rhombohedral K2TlAsCl6 (space group R3, no. 146), Rb-for-K substitution (site 1 of 2), 1 in 6 by GGA-PBEsol -> substitution energy -0.05 eV
4Hb-tantalum disulphide, Li_Ta defect (site 2 of 2), 1-in-12 replacement by SevenNet-l3i5 (machine-learned potential) (remark: doubtful: it includes the strain energy of another functional's geometry) -> substitution energy 1.89 eV
YScInN3 (space group P2/m), C_N defect (next to 3 In, 1 Sc and 2 Y), 1-in-12 replacement by MACE-MPA-0 (machine-learned potential) -> substitution energy 2.69 eV
La13Zn2 (space group P-1), Cd_Zn defect, 1-in-4 replacement by SevenNet-0 (machine-learned potential) (remark: doubtful: it relaxed to a cell whose proportions differ from the given one's by over 8%) -> substitution energy -0.07 eV
CrB-type scandium monosilicide, Ir_Si defect, 1-in-14 replacement by HSE (remark: doubtful: it includes the strain energy of another functional's geometry) -> substitution energy -0.01 eV
HfPtSi (space group Pnma), Ge_Si defect, 1-in-8 replacement by TM (remark: doubtful: the cell isn't fully relaxed) -> substitution energy 0.56 eV
silver potassium carbonate (space group Ibca), F_O defect (4-fold site), 1-in-12 replacement by r²SCAN -> substitution energy 1.10 eV
sphalerite zinc monoselenide, Ir_Zn defect, 1-in-16 replacement by OFR2 (remark: doubtful: it includes the strain energy of another functional's geometry) -> substitution energy 3.68 eV
ordered Mg0.25Zn0.75Se0.75Te0.25 (space group P3m1), I_Te defect, 1-in-4 replacement by GGA-PBEsol -> substitution energy 0.88 eV
RuCu3Al8 (space group Pm-3m), Cd_Al defect, 1-in-32 replacement by MACE-MPA-0 (machine-learned potential) -> substitution energy 0.97 eV
Ni6CuIn5 (space group P-6m2), Zn_In defect (site 2 of 4), 1-in-15 replacement by HSE -> substitution energy 0.18 eV
VSn2PtSe8 (space group P2/m), Bi_Se defect (next to 1 Pt and 2 Sn), 1-in-16 replacement by LDA (remark: doubtful: it includes the strain energy of another functional's geometry) -> substitution energy 0.90 eV